First-principles data

Crystal & Space group & Case & Method & Result \\
\hline
Sr2GaTaO6 & I4/m & Hf on Ga's site & the study of a defect in HSE06 (with r2SCAN's lattice and size correction) & Hf's donor level below the conduction-band bottom, by HSE06 0.51 eV; defect's deepest level by HSE06, from the nearer band edge 0.51 eV \\
AgK$_{2}$SbS$_{3}$ & P2$_{1}$3 & - & r2SCAN+rVV10 & volume 27.6 Å³/atom \\